Computed values

| Formula | Space group | System | Functional | Result | experimental value |
|---|---|---|---|---|---|
| rock-salt SnTe | Fm-3m | - | r2SCAN+rVV10 | volumetric mass density 6.46 g/cm³; formation energy with respect to competing phases -39 meV atom⁻¹; energy of cohesion 3.27 eV atom⁻¹ | density = 6.445 g/cm³ (single crystal, 300 K), cohesive energy = 568 kJ/mol (heats of formation) |
| Mg2MnSbO6 | P1 | - | r2SCAN+U | OH* binding free energy ΔG_OH 1.17 eV; O₂ evolution overvoltage 0.96 V; ΔG_O* − ΔG_OH* 2.19 eV; distance of the descriptor ΔG(*O) − ΔG(*OH) from 1.6 eV 0.59 eV | - |
| MgHfO3 | R-3 | - | r2SCAN+rVV10 | volumetric mass density 7.33 g/cm³; formation energy with respect to competing phases 65 meV atom⁻¹; energy of cohesion 6.87 eV atom⁻¹ | - |
| Gd3Ga5O12 garnet | - | - | an estimate of Ce³⁺'s light (r2SCAN+U ΔSCF and a learned potential's force constants, scaled to measurement) | estimated photon energy of 5d → 4f emission from trivalent cerium 2.46 eV | - |
| MgBeTe2(102) surface | I-42d | - | r2SCAN meta-GGA | H2 adsorption energy ΔE_ads in the molecular state from r2SCAN -0.11 eV | - |
| In36TcTe18Se17 | P3m1 | - | r2SCAN meta-GGA | shear elastic modulus 12 GPa; Young modulus 31 GPa | - |
| La2Co3 | Cmce | - | r2SCAN meta-GGA | shear elastic modulus 15 GPa; Young modulus 41 GPa | - |
| NaLi2In6 | Immm | (100) surface | r2SCAN meta-GGA | workfunction 3.46 eV | - |
| Zn2Al2O5 | R3m | - | HSE06 hybrid DFT | electron complexity factor (HSE06) 1; HSE06 electron effective mass along the lightest direction 0.35 m0; me* (HSE06, heaviest direction) 0.36 m0; min[E_CB2(k) − E_CB1(k)] for k near the CBM (HSE06) 1.72 eV; assured n-type complexity factor calculated with the HSE06 hybrid functional 1; assured electron density-of-states effective mass (HSE06) 0.35 m0 | - |
| UNi2Si3 | I4/mmm | - | r2SCAN meta-GGA | total magnetic moment per atom 0.00 Bohr magnetons per atom | - |
| ZrSnO4 | P2/c | - | HSE06 hybrid DFT | theoretical minimum direct band gap 5.45 eV | - |
| HoRuGa3 | Pm-3m | (111) surface | r2SCAN+rVV10 | surface energy σ 1.80 J m-2 | - |
| mohite (Cu2SnS3) | - | - | r2SCAN+rVV10 | bulk modulus 78 GPa | - |
| Ag2ZnGeTe3Se | Cm | - | r2SCAN+rVV10 | mean atomic volume 28.6 Å³ per atom | - |
| Lu2Au2Sn(201) surface | P4/mbm | - | r2SCAN meta-GGA | workfunction 3.83 eV | - |
| Pd4GaGe3(10-1) surface | Pm | - | r2SCAN meta-GGA | surface energy σ 1.30 J m-2 | - |